Compound, Case, Theory, Remark, Adsorption energy difference from the bare surface (positive if weaker) [eV]
"Al(CH3)3 adsorbed on the Cl-precovered (7.8 nm⁻²), Al/Ir-terminated IrAl(110) surface", 1.02 nm² cell, r2SCAN+rVV10//rev-vdW-DF2, "the same calculation in rev-vdW-DF2 missed its lab check on clean surfaces; the layer rearranges into a higher form than its reference, and a lower one may exist; it may split as it lands; a bond is so stretched that an adsorbate may be little more than its pieces; an adsorbed state may be short-lived; it binds differently on the clean surface", 0.94
SiH2Cl2* on Ni/Si-terminated NiSi(111) with 1.9 EtCp/nm², 1.54 nm² cell, RPBE//rev-vdW-DF2, the same calculation in rev-vdW-DF2 missed its lab check on clean surfaces; an adsorbed state may be short-lived; the clean surface's cell may differ in width, 0.10
"AlCl3 adsorption on Al-terminated θ-phase CuAl2(001) bearing 2.2 preadsorbed 1,1,1,5,5,5-hexafluoroacetylacetonate ligands per nm²", "1.83 nm² cell, hfac: hexafluoroacetylacetonate", r2SCAN+rVV10//rev-vdW-DF2, the same calculation in rev-vdW-DF2 missed its lab check on clean surfaces; the layer rearranges into a lower form than its reference; the search may have missed a lower arrangement of the layer; the clean surface's cell may differ in width, 0.35
CH3 on (211)-oriented rhodium with a preadsorbed MeCp density of 1.7 × 10¹⁴ cm⁻², 1.78 nm² cell, RPBE//rev-vdW-DF2, the same calculation in rev-vdW-DF2 missed its lab check on clean surfaces; the layer has a lower arrangement that the search missed; the clean surface's cell may differ in width, -0.12
CH2C(C)CH adsorbed on Al-terminated RuAl(100) precovered with 1.9 tmm per nm², "1.07 nm² cell, tmm: trimethylenemethane", rev-vdW-DF2, this method missed its lab check on clean surfaces, -0.09
SiHCl3 on Mo3Si(110) with Si termination and an N precoverage of 11.8 per nm², 1.35 nm² cell, optB88-vdW//rev-vdW-DF2, the same calculation in rev-vdW-DF2 missed its lab check on clean surfaces; the surface itself rearranges; the layer rearranges into a lower form than its reference; may include a further rebuilding of the surface; it binds differently on the clean surface, -0.05
Ru(acac)2(CO)2 adsorbed on Ru(10-15) precovered with 4.1 CH3 per nm², "1.69 nm² cell, acac: acetylacetonate", RPBE//rev-vdW-DF2, the same calculation in rev-vdW-DF2 missed its lab check on clean surfaces; an adsorbed state may be short-lived, 1.87
NO on C6H6-precovered Mo(110) (1.7 C6H6/nm²), 1.75 nm² cell, RPBE//rev-vdW-DF2, the same calculation in rev-vdW-DF2 missed its lab check on clean surfaces; the clean surface's cell may differ in width, -0.07